First-principles data

- lone Ti ad-atom directly on InP(110), with no layer in between: transition-state theory on r2SCAN+rVV10 (remark: this method missed its lab check on barriers; the adatom is metastable, as it's lower once it enters or rearranges the surface; it lies within the top layers, so is no ordinary adatom; assumes that the spin changes freely along the path) hop frequency per pathway in the easiest direction at 25 °C 0.012 s⁻¹, hop frequency per pathway in the easiest direction at 100 °C 12 s⁻¹, hop frequency per pathway in the easiest direction at 250 °C 31000 s⁻¹, hop frequency per pathway in the easiest direction at 400 °C 2.5e+06 s⁻¹
- fluorinated bixbyite In2O3(111), with 3.4 F per nm², ligand transfer F* + Ga(NMe2)3 → NMe2* + GaF(NMe2)2, which hands NMe2 to a top In atom (originally bonded to 3 O and 3 F), 1.78 nm² cell: RPBE//r2SCAN+rVV10 (remark: r2SCAN+rVV10 missed its lab check on barriers; a higher saddle may lie on the way; the reagent may bind far more strongly at the surface's O) ΔE‡ relative to the adsorbed state 2.26 eV
- ZnSe (F-43m) at a substitutional Al doping level of 6.9×10²⁰ cm⁻³ (Zn-site dopant fraction x = 3.12%), periodic array of neutral dopants, at the undoped r2SCAN lattice, no spin-orbit coupling: TASK on r2SCAN geometries (remark: the same calculation in HSE06 missed its lab check; the sampled k-points may miss some valleys) Fermi level position above the VBM 3.831 eV, blue shift of the absorption edge 1.139 eV, conduction-electron optical mass m_opt 0.414 m_0, intraband plasma frequency 1.51 eV
- Be/Sn co-doped rocksalt AlN with 12.5% Be and 12.5% Sn on the cation sites, stress-free, one quasi-random Al36Be6Sn6N48 cell: LDA (remark: not checked against measurements) unit-cell edge length a 4.089 Å
- tetragonal SrTiO3 in I4/mcm, Cr_Ti, net spin 0 μB at charge +2 and 1 μB at charge +1: r2SCAN (remark: the same atoms are lower as another defect; depends on the cell's size; may include a distortion of the host itself; from an extrapolated curve; such barriers missed their lab check, and real ones can be far lower) electron capture barrier E_b (classical, CCD, initial charge state q = +2) 0.30 eV
- the reaction MoH2Cp2* → MoH2(cyclo[CCHCHCHCH])(Cp)* + H* on Mo(111): rev-vdW-DF2 (remark: this method missed its lab check; an adsorbate's ring lies on the surface, and has nearly left its metal; it probably has a faster way to split; only an estimate, as no saddle converged; further bonds break past the saddle) activation energy from the adsorbed reactant 1.25 eV
- amorphous In-Ga-Zn-O (In:Ga:Zn = 3:1:1), Ga atom (neighbours O at 1.88, 1.96, 1.96 and 2.01 Å; H at 1.66 Å; nearest metal In at 2.95 Å; 1.66 Å from the defect) at an O vacancy with one H 2.8 Å away (charge -1; as H on metal; the missing O was bonded to 3 In and 1 Ga; the metals nearest to the vacant site are Ga at 1.4 Å, In at 2.0 Å, In at 2.5 Å, In at 3.6 Å and Ga at 3.9 Å): LAK ΔSCF on r2SCAN geometries (remark: not checked against measurements; a learned potential made the glass; metals trap two of the electrons, and in HSE06 such forms are almost never as stable as charge +1; without the cell's charged background, about 0.2 eV higher per unit of positive charge) ΔE_B(Ga 2p) with respect to the pristine-film Ga average -0.19 eV
- single silver adatom at an A-type step, with its square microfacet, on Ir(111): r2SCAN+rVV10 (remark: this method missed its lab check on barriers) hopping activation energy on the upper side of the step, on the terrace 0.117 eV, hopping activation energy along the base of the step 0.375 eV, step-descent barrier by hopping, from the upper step edge 0.196 eV, Ehrlich–Schwoebel barrier for hopping (step-descent saddle energy minus terrace saddle energy) 0.096 eV
- substrate-free Hf0.5Zr0.5O2 film with a thickness of 4 cation layers, cut parallel to the (111) plane of the polar Pca21 crystal, polar axis c, Hf and Zr in alternate planes, with 4 H2O taken up on each face and 1 × (H⁺ taken off on the positive face and H⁺ added on the negative face) per 45 Å² cell: r2SCAN+rVV10 (remark: not checked against measurements; some molecules are loosely bound and turn easily; sensitive to the arrangement of H) vacuum level step across the film (positive-polarization side minus negative-polarization side) 0.95 eV, IE shift vs. bare film (from bulk E_v, avg. of both faces) -1.50 eV
- the aqueous cleavage of the Si-O bond of Si(OH)F2-OSiH3 (a cluster model of SiO2) by water, 6 further explicit waters, in pure water, associative path: LC-ωPBE-D3(BJ)/SMD//B3LYP-D4 (remark: this method missed its lab check) ΔG(separated reactants → product complex) at 25 °C 17.4 kJ/mol
- fourth transition state in the aqueous cleavage of the W-O bond of WO2(OH)-OWO2OH (a cluster model of WO3) by H3PO4, 4 further explicit waters, etchant at 1 mol/L, a path on which the metal first binds the new group; at this point: W-O breaks: B3LYP-D4/C-PCM W–O(leaving group) distance 3.040 Å, imaginary frequency (absolute value) 51 cm^-1
- C in Fd-3m, Rh on C's site, net spin 0 μB at charge +1 and 1 μB at charge 0: HSE06 E(+1/0) - E_VBM 2.87 eV, donor ionization energy (+1/0) 2.42 eV
- α-Al2O3 in R-3c, C on O's site, in the growth that favours it most, with chemical potentials relative to the elements of 0 eV for C and -5.24 eV for O: r2SCAN with HSE06 band edges (remark: an unsure finite-size correction; not checked against measurements) E_f(q = +6, E_F = E_VBM) -7.12 eV, E_f(q = +5, E_F = E_VBM) -7.06 eV
- sublimation Ti2(hmds)2(C3H9NSi)2(NMe2)2(s) → Ti2(hmds)2(C3H9NSi)2(NMe2)2(g) (C3H9NSi has SMILES C[Si](C)(C)[N-2]), molecular crystal, space group C2/c, 2 formula units per primitive cell: r2SCAN-D4//rev-vdW-DF2 (remark: the same calculation in rev-vdW-DF2 missed its lab check on differences between like compounds) sublimation energy excluding zero-point and thermal contributions 156.3 kJ/mol, subl. enthalpy (298 K, ΔE_static − 2RT approximation) 151.3 kJ/mol, van der Waals (D4) contribution to the static-lattice sublimation energy 114.8 kJ/mol
- reaction Co(acac)3(g) + 2 SiH3CH3(g) → CoSi2(s) + 11/5 CH2CCCCH2(g) + 6 CO(g) + 121/10 H2(g), acac: acetylacetonate: optB88-vdW//rev-vdW-DF2 (remark: this method missed its lab check, putting depositions too far uphill) reaction energy (electronic) 18.37 eV, Gibbs free energy of reaction at 200 °C and 1 bar partial pressure of each gas 4.16 eV, Gibbs free energy of reaction at 300 °C and 1 bar partial pressure of each gas 1.75 eV, Gibbs free energy of reaction at 400 °C and 1 bar partial pressure of each gas -0.68 eV
- Ge in Fd-3m, interstitial Cl at the perfect screw dislocation, Burgers vector 1/2⟨110⟩, line along ⟨110⟩, core structure: glide set, reconstructed with a double period, one defect per 16.1 Å of line: HSE06 on r2SCAN geometries (remark: the same calculation in r2SCAN missed its lab check in Si; the clean core has a lower form, which was corrected for; an electronic state is unsure) segregation energy to the dislocation for charge state +1, sign chosen so that positive means attraction 2.49 eV
- a-InZnO (In:Zn = 1:1), O atom (bonded to 2 In and 2 Zn; 2.89 Å from the defect) at an O vacancy (charge 0; the missing O was bonded to 1 In and 2 Zn; nearest metals Zn at 1.4 Å, Zn at 1.7 Å, In at 1.9 Å, Zn at 3.4 Å and Zn at 3.5 Å): r2SCAN (remark: such values missed their lab check; a learned potential made the glass; the sign means little, as η is near 1) ¹⁷O QCC (C_Q) 1.13 MHz, quadrupole asymmetry parameter η 0.92
- Ru(CO) on the Al/Ru-terminated (110) surface of RuAl: r2SCAN+rVV10//rev-vdW-DF2 (remark: the same calculation in rev-vdW-DF2 missed its lab check; some starts fell apart, so it may be short-lived; the slab's lower magnetic state isn't used) E_form using solid Ru and CH4, H2O and H2 gases as references 2.64 eV
- CH2CH2OH adsorbed on the (111) face of rhodium after preadsorption of 1.9 C5H4CH3 groups per nm², 1.57 nm² cell: r2SCAN+rVV10//rev-vdW-DF2 (remark: the same calculation in rev-vdW-DF2 missed its lab check on clean surfaces; the slab's lower magnetic state isn't used) E_form (ref. CH4(g), H2O(g), H2(g)) 1.56 eV
- a-InZnO (In:Zn = 2:1), O atom (bonded to 4 In at 2.08 to 2.22 Å), defect-free, quenched sample 6: LAK on r2SCAN geometries (remark: such values missed their lab check; a learned potential made the glass) ¹⁷O QCC (C_Q) 1.61 MHz
- the reaction SiH3Cl* → SiH2Cl* + H* on Si-terminated MnP-type RhSi(011) (axes b < a < c) precovered with 12.6 Si per nm², 1.58 nm² cell: harmonic transition-state theory on r2SCAN+rVV10//rev-vdW-DF2 (remark: the same calculation in rev-vdW-DF2 missed its lab check on clean surfaces' barriers; the search may have missed a lower arrangement of the layer) base-10 logarithm of the forward reaction rate constant in s⁻¹ at 200 °C 8.6, base-10 logarithm of the forward reaction rate constant in s⁻¹ at 300 °C 9.1, base-10 logarithm of the forward reaction rate constant in s⁻¹ at 400 °C 9.5, log10(k_rev/s⁻¹) at 300 °C, per site at unit coverages 1.6, log10 of the reactive sticking probability at 300 °C -3.0
- cubic AlAs, Be_Al–Be_Al pair, in its lowest form at each charge: HSE06 (remark: the pair may not be bound; not checked against measurements) minimum eigenvalue of the elastic dipole tensor P(q = -2), electron chemical potential at the VBM (positive for a defect that expands the host) -10.1 eV, intermediate principal value of the elastic dipole tensor (positive = expansive) for charge state -2, Fermi level at the VBM -10.0 eV, largest eigenvalue of the defect force-dipole tensor at charge -2, with the Fermi level at the valence band edge (positive when the defect expands the lattice) -9.9 eV
- clean (-111) face of ZrO2 in the monoclinic phase, C atom (in C5H7O2; bonded to 3 H and C; one of 2 alike) of reacted acetylacetone (enol) (split into C5H7O2 (on Zr) and H (on O)), coverage 0.75 per nm²: HSE06 ΔSCF on r2SCAN+rVV10 geometries (remark: not checked against measurements; other products may be lower) C 1s chemical shift relative to C bonded to 3 H and C in gas-phase Hacac, mean of 2 such atoms -0.91 eV
- zircon (ZrSiO4), Y_Zr–H_i pair, charge -1, spin 1/2, about C1 symmetry, nucleus: O with 1 Si at 1.61 Å and 2 Zr at 2.16 to 2.20 Å, 2.16 Å from the atom with the most spin: HSE06 (remark: this charge is never the stable one) smallest-magnitude principal value of the ¹⁷O hyperfine tensor 1.43 MHz, oxygen-17 hyperfine interaction tensor eigenvalue with the middle absolute value 7.45 MHz, principal component of A(¹⁷O) with the largest absolute value 7.86 MHz, core-polarization contribution to the ¹⁷O isotropic hyperfine coupling constant 0.79 MHz
- 4H-SiC in P6_3mc, Mg_Si–F_i pair, 4H polytype, charge 0, spin 1/2, on the quasi-cubic site of Si, about Cs symmetry, nucleus: C with 4 Si at 1.87 to 1.90 Å, 2.8 Å from the atom with the most spin, mean of 2 alike: HSE06 ¹³C isotropic hyperfine parameter a_iso 13.5 MHz, anisotropic ¹³C HFC A_aniso (A∥ = A_iso + 2A_aniso) 5.52 MHz, net unpaired spin inside the atomic Voronoi polyhedron 0.047 electrons, s contribution to the site's PAW-sphere spin magnetisation 0.003 electrons, integrated p spin density inside the atomic PAW sphere 0.029 electrons
- HfO2 in Pca2_1, Sc_Hf–Si_Hf pair, charge 0, spin 1/2, about C1 symmetry, nucleus: Hf with 7 O at 2.05 to 2.37 Å, 3.57 Å from the atom with the most spin: DD-PBE0 on HSE06 geometries (remark: a lower, rearranged state exists; the electron may be partly the host's own) net unpaired spin inside the atomic Voronoi polyhedron -0.001 electrons
- a-InGaO (In:Ga = 1:1), In atom (bonded to 5 O at 2.07 to 2.19 Å), defect-free, quenched sample 7: LAK on r2SCAN geometries (remark: such values missed their lab check, which had only other elements; a learned potential made the glass) ¹¹⁵In quadrupole coupling C_Q (eQV_zz/h) 126 MHz
- α-cristobalite SiO2 (101) with silanol number α_OH = 4.9 nm⁻² (single silanols), Br atom (in a molecule with no bond to the surface; bonded to 3 F) of intact adsorbed BrF3, coverage 0.61 per nm²: r2SCAN+rVV10 smallest bond length d(Br–F) 1.76 Å, d_max(Br–F) 1.95 Å, Δz above the uppermost heavy atom of the adsorbate-free surface 1.2 Å
- free-standing 4-cation-layer film of hexagonal P-3m1 La2O3 with (10-10) faces, indexed on a 3.9 × 3.9 × 6.1 Å cell, 2×1 cell, with 5 H2O taken up on each face per 48 Å² cell: LDA on r2SCAN+rVV10 geometries (remark: the same calculation in r2SCAN+rVV10 missed its lab check; the bare film is only metastable) ΔE_ads per H2O vs. the bare slab (exothermic if negative) -1.778 eV
- an O vacancy near the interface of Al2O3 on GaN(0001), 1.1 Å into the amorphous Al2O3 from interface 2, the N face, (000-1), of GaN against Al2O3: TASK (remark: one site in one model; the defect moves or rebonds away from this site; a lower structure may be missing; the same calculation in HSE06 missed its lab check) (+2/0) charge transition level above the VBM of GaN 2.67 eV
- a-InGaO (In:Ga = 2:1), In atom (with a share of the trapped electrons; neighbours O at 2.17, 2.23, 2.23 and 2.28 Å; nearest metal In at 3.07 Å; 5.59 Å from the defect) at interstitial H (charge -1; as a hydroxyl; nearest metals In at 2.6 Å, In at 2.6 Å, Ga at 2.8 Å, Ga at 2.9 Å and In at 2.9 Å): r2SCAN (remark: such values missed their lab check, which had only other elements; a learned potential made the glass; it may ionize in a larger cell; metals trap two of the electrons, and in HSE06 such forms are almost never as stable as charge +1; includes a lasting rearrangement of the glass) ¹¹⁵In quadrupole coupling C_Q (eQV_zz/h) 59 MHz, quadrupole asymmetry parameter η 0.28
- gaseous Rh(Me-amd)(C2H4), name: (N,N'-dimethylacetamidinato)(ethylene)rhodium: binary-encounter-Bethe (BEB) theory on G0W0 levels//ωB97X-D3(BJ) (remark: not checked against measurements) σ_max (total electron-impact ionization) 30.8 Å², peak position of the electron-impact ionization cross section 72 eV